ordered Si₀.₅Ge₀.₅ (No. 156), neutral Si vacancy (site 3 of 4), 32-atom cell, Ge-rich growth conditions | PET-OMat-S (machine-learned potential) | formation enthalpy 2.63 eV
KTaO3 (Pm-3m), neutral K vacancy, 40-atom cell, from the pure elements | MACE-MPA-0 (machine-learned potential) | formation enthalpy 3.30 eV
ordered Zr₀.₅Ti₀.₅H (No. 47), neutral Zr vacancy, 32-atom simulation cell, with respect to the elemental phases | PBE+rVV10L (remark: doubtful: it includes the strain energy of another functional's geometry) | formation enthalpy 2.15 eV
CoNiSi₂As₂ (No. 160), neutral Si vacancy (next to 6 As, 3 Co and 1 Ni), 24-atom simulation cell, with respect to the elemental phases | RPBE (remark: doubtful: it includes the strain energy of another functional's geometry) | formation enthalpy -0.11 eV
2H delafossite CuGaO₂, neutral Cu vacancy, 32-atom simulation cell, with respect to the elemental phases | PBEsol+D3(BJ) (remark: doubtful: it includes the strain energy of another functional's geometry) | formation enthalpy 1.38 eV
Si₄C₃Ge (No. 215), neutral interstitial Si, 64-atom simulation cell, with respect to the elemental phases | r²SCAN | formation enthalpy 2.81 eV
Sc4In2AlN7 (R3m), neutral N vacancy (site 4 of 7), 42-atom cell, from the pure elements | GGA-PBE | formation enthalpy 3.78 eV
Li₂AgIn (No. 216), neutral Ag vacancy, 32-atom simulation cell, with respect to the elemental phases | BLYP (remark: doubtful: it includes the strain energy of another functional's geometry) | formation enthalpy 0.91 eV
Ti₂AlN (No. 194), neutral N antisite on the Al site, 32-atom simulation cell, with respect to the elemental phases | GGA-PBE | formation enthalpy 2.07 eV
ordered Ta₀.₅Nb₀.₅SF₂ (No. 123), neutral Nb vacancy, 32-atom simulation cell, with respect to the elemental phases | PET-OMAD-S (machine-learned potential) | formation enthalpy 1.79 eV
Hf2Zr2CN3 (Imm2), neutral Hf vacancy (next to 2 C and 4 N), 32-atom cell, from the pure elements | GGA-PBE (remark: doubtful: it includes the strain energy of another functional's geometry) | formation enthalpy 4.41 eV
spinel MgAl₂S₄, neutral Mg vacancy, 28-atom simulation cell, with respect to the elemental phases | GGA-PBEsol (remark: doubtful) | formation enthalpy 5.16 eV